Calculated properties

With RPBE//r2SCAN+rVV10, we obtain for the reaction Si2H6(g) → SiH3* + SiH3* (dissociative adsorption) at the two atoms of one dimer (bare Si and bare Si) on Br-terminated Si(001)-(2×1) except at the reaction site (2.36 nm² surface cell) (remark: r2SCAN+rVV10 missed its lab check on barriers) an activation barrier (from the adsorbed state) of 0.89 eV, a transition-state energy (relative to the separated reactants) of 1.15 eV, a reverse barrier of 2.37 eV and an overall barrier (largest rise from any state to a later one) of 1.15 eV. Calculations on the reaction BuSH → SBu* + H* (by S-H scission, opening one of the surface's Si-O bonds; BuSH = butanethiol) on methylated a-SiO2 (SiOCH model) with 2.8 Si-CH3 and 1.4 OH per nm² (1.45 nm² supercell) with ωB97M-V//r2SCAN+rVV10 (remark: r2SCAN+rVV10 missed its lab check on barriers; one patch of a glass that a learned potential made; the slab may have a lower form) yield an activation barrier (from the adsorbed state) of 1.61 eV and a transition-state energy (relative to the separated reactants) of 0.84 eV.